DFT results

At the DFT code (r2SCAN) level, Nb-doped WS<sub>2</sub> (10^20.7 cm⁻³) grown at 1100 °C with an anion share of 0.8 shows a log₁₀ of the hole density in cm⁻³ of 20.70, an acceptor level above the valence band maximum of 0.110 eV, a log₁₀ of the solubility C<sub>sol</sub> in cm⁻³ of 20.87 and a μ − μ<sub>sat</sub> of -0.133 eV. According to HSE06 defect energies in mass action, 4H-SiC, doped with 10^17.7 cm⁻³ Al, grown at 1300 °C with anion share 0.8 has a log₁₀ of the hole density in cm⁻³ of 16.84 and a μ − μ<sub>sat</sub> of -0.654 eV. According to our DFT code (r2SCAN), Na-doped SnSe (10^18.35 cm⁻³) grown at 700 °C with an anion share of 1 has a log₁₀ of the hole density in cm⁻³ of 20.40, a log10 of the number of compensating elementary charges per cm³ of 15.57, a log₁₀ of the solubility C<sub>sol</sub> in cm⁻³ of 20.67 and a μ − μ<sub>sat</sub> of -0.555 eV. At the VASP (PBEsol with hybrid band edges) level, GaAs, doped with 10^19.8 cm⁻³ Be, grown at 800 °C with anion share 0.8 shows a log₁₀ of the hole density in cm⁻³ of 19.79, an acceptor level above the valence band maximum of 0.0202 eV and a μ − μ<sub>sat</sub> of -0.115 eV.